At the HSE06 hybrid DFT level, ZrGeO4 (Cmmm) (+0.75% biaxial strain in the (001) plane) shows a computed band gap of 3.1 eV.
At the r2SCAN meta-GGA level, NiSi2 (Fm-3m) (+1.5% biaxial strain in the (110) plane) shows a computed band gap of 0.0 eV.
At the HSEsol level, AgCuIn2S4 (I-42m) shows a computed band gap of 1.0 eV.
At the HSE06 hybrid DFT level, Cd2Y (Fd-3m) (on the lattice of Mg2Y) shows a computed band gap of 0.0 eV.